Pb2O3 (R-3), (01-18) surface, ending in Pb over half a plane of O, half a plane of O, Pb, half a plane of O, Pb, half a plane of O, Pb, 2 O and Pb | r²SCAN | surface energy γ: 0.32 J m-2
Ba3Si2B6O16 (P-1), (011) facet, half a plane of Ba termination above B | r²SCAN | surface energy γ: 0.72 J m-2
zirconium germanide (ZrGe2) (Cmcm), (010) facet, Ge termination above Zr | r²SCAN | surface energy γ: 1.36 J m-2
CaNiSiN (P4/nmm), (001) surface, ending in CaN over Si | r²SCAN | surface energy γ: 0.93 J m-2
intermetallic CoRu (Pmma), (100) facet, CoRu termination above CoRu | r²SCAN | surface energy γ: 2.43 J m-2
hcp Tc (P63/mmc), (10-10) surface, ending in Tc over Tc | r²SCAN | surface energy γ: 2.74 J m-2
calcium aluminum molybdenum oxide (Ca2AlMoO6) (P21/c), (001) facet, half a plane of Ca2O2 termination above 2 O | r2SCAN+U | surface energy γ: 1.50 J m-2
C10H4O4Pb (P-1), (101) facet, PbO termination above PbH8C19O5 | r2SCAN+rVV10 | surface energy γ: 0.17 J m-2
LaMnSbO (P4/nmm), (101) facet, La termination above MnO | r²SCAN | surface energy γ: 0.83 J m-2
bismuth selenide (Bi8Se3) (R-3m), (10-11) facet, Se termination above Bi, Bi and Bi | r2SCAN+rVV10 | surface energy γ: 0.61 J m-2
Y2P4O13 (C2221), (010) surface, ending in 2 O over P2O2 | r²SCAN | surface energy γ: 0.90 J m-2
AgCrP2S6 (P2/c), (010) facet, Ag termination above 2 S | r2SCAN+rVV10 | surface energy γ: 0.40 J m-2
lanthanum antimonide (La2Sb) (I4/mmm), (110) facet, half a plane of La termination above LaSb | r2SCAN+rVV10 | surface energy γ: 0.97 J m-2
TiO2(B), (001) facet, O termination above O and Ti2O | r²SCAN | surface energy γ: 0.62 J m-2; vs experiment: TiO2 (rutile, P42/mnm): mean surface energy = 2.2 J/m² (anhydrous surface)
Gd2US5 (Pnma), (110) surface, ending in S over 2 S | r²SCAN | surface energy γ: 0.69 J m-2
intermetallic CoPd3Cu2 (P4/mmm), (103) facet, CoPd3Cu2 termination above CoPd3Cu2 | r²SCAN | surface energy γ: 1.55 J m-2